{"formula": "monoclinic Al1 K1 P1", "sg": "C2/m, monoclinic", "xc": "r2SCAN", "Al quadrupolar coupling magnitude [MHz]": 4.93, "position of the highest-frequency peak in the aluminum NQR spectrum [MHz]": 1.40, "phosphorus electric field gradient (Vzz) [×10²¹ V/m²]": -1.78, "(Vxx − Vyy)/Vzz at the P site": 0.05}
{"formula": "hexagonal C2 Ge1 V4 Zn1", "sg": "P-6m2, hexagonal", "xc": "r2SCAN", "Ge quadrupolar coupling magnitude [MHz]": 86.1, "position of the highest-frequency peak in the germanium NQR spectrum [MHz]": 14.3, "carbon electric field gradient (Vzz) [×10²¹ V/m²]": 0.11, "(Vxx − Vyy)/Vzz at the C site": 0.00}
{"formula": "trigonal RbGdMo2O8 (rubidium gadolinium bis(molybdate))", "sg": "P-3m1, trigonal", "xc": "r2SCAN", "Gd quadrupolar coupling magnitude [MHz]": 309, "position of the highest-frequency peak in the gadolinium NQR spectrum [MHz]": 155, "molybdenum electric field gradient (Vzz) [×10²¹ V/m²]": 1.06, "(Vxx − Vyy)/Vzz at the Mo site": 0.00, "Mo quadrupolar coupling magnitude [MHz]": 0.563, "position of the highest-frequency peak in the molybdenum NQR spectrum [MHz]": 0.169}
{"formula": "orthorhombic In1 Li1 Mg1 O3", "sg": "Imm2, orthorhombic", "xc": "r2SCAN", "Mg quadrupolar coupling magnitude [MHz]": 1.55, "position of the highest-frequency peak in the magnesium NQR spectrum [MHz]": 0.413, "indium electric field gradient (Vzz) [×10²¹ V/m²]": -2.28, "(Vxx − Vyy)/Vzz at the In site": 0.08, "In quadrupolar coupling magnitude [MHz]": 42.5, "position of the highest-frequency peak in the indium NQR spectrum [MHz]": 7.09}
{"formula": "tetragonal Ga4 Ir3 La2 Ru1", "sg": "P-4m2, tetragonal", "xc": "r2SCAN", "Ru quadrupolar coupling magnitude [MHz]": 155, "position of the highest-frequency peak in the ruthenium NQR spectrum [MHz]": 46.4}
{"formula": "tetragonal Al1 Ga4 Mn1", "sg": "I4/mcm, tetragonal", "xc": "r2SCAN", "Ga quadrupolar coupling magnitude [MHz]": 28.8, "position of the highest-frequency peak in the gallium NQR spectrum [MHz]": 16.6, "aluminum electric field gradient (Vzz) [×10²¹ V/m²]": -4.20, "(Vxx − Vyy)/Vzz at the Al site": 0.00, "Al quadrupolar coupling magnitude [MHz]": 14.9, "position of the highest-frequency peak in the aluminum NQR spectrum [MHz]": 4.47}
{"formula": "SrPdGa", "sg": "Pnma", "xc": "r2SCAN", "Pd quadrupolar coupling magnitude [MHz]": 79.2, "position of the highest-frequency peak in the palladium NQR spectrum [MHz]": 23.6, "gallium electric field gradient (Vzz) [×10²¹ V/m²]": 2.09, "(Vxx − Vyy)/Vzz at the Ga site": 0.33, "Ga quadrupolar coupling magnitude [MHz]": 8.64, "position of the highest-frequency peak in the gallium NQR spectrum [MHz]": 4.40}
{"formula": "orthorhombic In1 N1 O1 Zn1", "sg": "Pca21, orthorhombic", "xc": "r2SCAN", "In quadrupolar coupling magnitude [MHz]": 163, "position of the highest-frequency peak in the indium NQR spectrum [MHz]": 27.1, "oxygen electric field gradient (Vzz) [×10²¹ V/m²]": 0.99, "(Vxx − Vyy)/Vzz at the O site": 0.18, "O quadrupolar coupling magnitude [MHz]": 0.610, "position of the highest-frequency peak in the oxygen NQR spectrum [MHz]": 0.182}
{"formula": "monoclinic Al1 O8 Rb1 Ti3", "sg": "Cm, monoclinic", "xc": "r2SCAN", "Al quadrupolar coupling magnitude [MHz]": 3.31, "position of the highest-frequency peak in the aluminum NQR spectrum [MHz]": 0.992}
{"formula": "tetragonal Mn1 Nb1 Ta1", "sg": "I4mm, tetragonal", "xc": "r2SCAN", "Nb quadrupolar coupling magnitude [MHz]": 11.8, "position of the highest-frequency peak in the niobium NQR spectrum [MHz]": 1.96, "manganese electric field gradient (Vzz) [×10²¹ V/m²]": -0.48, "(Vxx − Vyy)/Vzz at the Mn site": 0.00, "Mn quadrupolar coupling magnitude [MHz]": 3.82, "position of the highest-frequency peak in the manganese NQR spectrum [MHz]": 1.15}
{"formula": "orthorhombic Ca1 La1 Pt1 Si3", "sg": "Fmmm, orthorhombic", "xc": "r2SCAN", "La quadrupolar coupling magnitude [MHz]": 10.8, "position of the highest-frequency peak in the lanthanum NQR spectrum [MHz]": 2.32}
{"formula": "orthorhombic SrCuCmS3", "sg": "Cmcm, orthorhombic", "xc": "r2SCAN", "Cu quadrupolar coupling magnitude [MHz]": 7.23, "position of the highest-frequency peak in the copper NQR spectrum [MHz]": 4.01}